With r²SCAN, we obtain for an In atom (bonded to 5 O; 3.27 Å from the defect) at interstitial H (charge +1; as a hydroxyl; nearest metals In at 2.5 Å, Zn at 2.5 Å, Zn at 2.5 Å, Ga at 2.8 Å and Zn at 3.1 Å) in amorphous-phase InGaZnO4 (remark: such values missed their lab check, which had only other elements; a learned potential made the glass) a quadrupole coupling C_Q of ¹¹⁵In of 188 MHz and a field-gradient asymmetry η of 0.10. Calculations on an In atom (bonded to 6 O; 3.71 Å from the defect) at interstitial H (charge -1; as H on metal; nearest metals Ga at 1.6 Å, In at 2.0 Å, Ga at 2.7 Å, In at 2.7 Å and Ga at 3.3 Å) in indium gallium oxide (amorphous, 1 In per 1 Ga) with LAK on r²SCAN geometries (remark: such values missed their lab check, which had only other elements; a learned potential made the glass; usually not the lowest form at this charge) yield a quadrupole coupling C_Q of ¹¹⁵In of -422 MHz. With HSE06 on r²SCAN geometries, we obtain for an In atom (neighbours O at 2.16, 2.21, 2.23, 2.25 and 2.32 Å; H at 1.80 Å; nearest metal Zn at 2.98 Å; 1.8 Å from the defect) at interstitial H (charge -1; as H on metal; nearest metals In at 1.8 Å, In at 2.7 Å, Zn at 2.9 Å, In at 2.9 Å and Zn at 3.5 Å) in amorphous In-Zn oxide (In:Zn = 1:1) (remark: such values missed their lab check, which had only other elements; a learned potential made the glass; the structure isn't a minimum in HSE06; usually not the lowest form at this charge; the sign means little, as η is near 1) a quadrupole coupling C_Q of ¹¹⁵In of 221 MHz and a field-gradient asymmetry η of 0.94. Calculations on an In atom (bonded to 6 O; 2.54 Å from the defect) at interstitial H (charge +1; as a hydroxyl; nearest metals In at 2.5 Å, In at 2.6 Å, In at 2.6 Å, In at 3.0 Å and In at 3.4 Å) in amorphous-phase In2O3 with r²SCAN (remark: such values missed their lab check, which had only other elements; a learned potential made the glass; the sign means little, as η is near 1) yield a quadrupole coupling C_Q of ¹¹⁵In of -62 MHz and a field-gradient asymmetry η of 0.98. With HSE06 on r²SCAN geometries, we obtain for an In atom (bonded to 6 O; 3.69 Å from the defect) at an O vacancy holding one H (charge +1; as H on metal; the missing O was bonded to 3 In; nearest metals In at 2.1 Å, In at 2.2 Å, In at 2.9 Å, In at 3.7 Å and In at 3.7 Å) in amorphous In-Ga-Zn oxide (In:Ga:Zn = 4:1:1) (remark: such values missed their lab check, which had only other elements; a learned potential made the glass) a quadrupole coupling C_Q of ¹¹⁵In of 325 MHz. With HSE06 on r²SCAN geometries, we obtain for an In atom (bonded to 5 O; 3.39 Å from the defect) at an O vacancy (charge +2; the missing O was bonded to 1 In and 3 Zn; nearest metals Zn at 1.8 Å, In at 2.5 Å, Zn at 2.5 Å, Zn at 2.6 Å and In at 3.3 Å) in amorphous In-Zn oxide (In:Zn = 1:2) (remark: such values missed their lab check, which had only other elements; a learned potential made the glass; includes a lasting rearrangement of the glass) a quadrupole coupling C_Q of ¹¹⁵In of 259 MHz. Calculations on an In atom (bonded to 6 O; to 5 O without the defect; 3.80 Å from the defect) at interstitial H (charge +1; as a hydroxyl; nearest metals Zn at 2.3 Å, Zn at 2.4 Å, In at 2.7 Å, Zn at 2.9 Å and In at 2.9 Å) in indium zinc oxide (amorphous, 2 In per 1 Zn) with HSE06 on r²SCAN geometries (remark: such values missed their lab check, which had only other elements; a learned potential made the glass) yield a quadrupole coupling C_Q of ¹¹⁵In of 269 MHz. With LAK on r²SCAN geometries, we obtain for an In atom (bonded to 5 O; to 6 O without the defect; 2.86 Å from the defect) at an O vacancy (charge +2; the missing O was bonded to 3 In and 1 Zn; nearest metals Zn at 1.3 Å, In at 2.3 Å, In at 2.4 Å, In at 2.9 Å and Zn at 3.2 Å) in indium zinc oxide (amorphous, 5 In per 1 Zn) (remark: such values missed their lab check, which had only other elements; a learned potential made the glass; includes a lasting rearrangement of the glass) a quadrupole coupling C_Q of ¹¹⁵In of 195 MHz. Calculations on an In atom (bonded to 5 O at 2.06 to 2.22 Å) in indium gallium oxide (amorphous, 2 In per 1 Ga) (melt-quench model no. 6, without defects) with HSE06 on r²SCAN geometries (remark: such values missed their lab check, which had only other elements; a learned potential made the glass; the sign means little, as η is near 1) yield a quadrupole coupling C_Q of ¹¹⁵In of -190 MHz. With HSE06 on r²SCAN geometries, we obtain for an In atom (bonded to 7 O at 2.10 to 2.39 Å) in amorphous 3:2:1 indium-gallium-zinc oxide (melt-quench model no. 6, without defects) (remark: such values missed their lab check, which had only other elements; a learned potential made the glass) a quadrupole coupling C_Q of ¹¹⁵In of 194 MHz. Calculations on an In atom (bonded to 6 O; 3.49 Å from the defect) at an O vacancy holding one H (charge +1; as H on metal; the missing O was bonded to 1 In and 2 Ga; nearest metals Ga at 1.9 Å, Ga at 2.2 Å, In at 2.8 Å, In at 3.4 Å and In at 3.5 Å) in amorphous In-Ga-Zn oxide (In:Ga:Zn = 3:1:1) with r²SCAN (remark: such values missed their lab check, which had only other elements; a learned potential made the glass) yield a quadrupole coupling C_Q of ¹¹⁵In of 162 MHz and a field-gradient asymmetry η of 0.32. With HSE06 on r²SCAN geometries, we obtain for an In atom (bonded to 6 O; 2.99 Å from the defect) at interstitial H (charge -1; as H on metal; nearest metals In at 1.9 Å, In at 2.0 Å, Zn at 2.5 Å, In at 3.0 Å and In at 3.6 Å) in amorphous 10:1:1 indium-gallium-zinc oxide (remark: such values missed their lab check, which had only other elements; a learned potential made the glass; usually not the lowest form at this charge) a quadrupole coupling C_Q of ¹¹⁵In of 250 MHz.